According to r2SCAN+rVV10, the reaction Sc-O + HF → Sc-F + H-O of one molecule with one Sc-O bond in amorphous phase of Sc2O3 (at one 2.11 Å bond picked for a low product, with the attacked Sc bonded to 6 O, and the leaving O to 4 Sc at angles of 101°, 104° and 113° to the bond, before the molecule comes) (remark: a learned potential made the glass) has a net charge on the attacked Sc by Bader partitioning of 2.05 e and a Bader charge q(O) of the leaving atom of -1.37 e.